First-principles data

Formula  Symmetry  Functional  Total magnetic moment per atom [μB per atom]
La₅Co₂Ni  I4/mcm  DFT (r2SCAN)  0.00
Pd₁₄CuAg  Amm2  DFT (r2SCAN)  0.30
Li2MnTiO4  I-4m2  r2SCAN+U  0.00
ScVO₃  R3̄  r2SCAN+U  0.40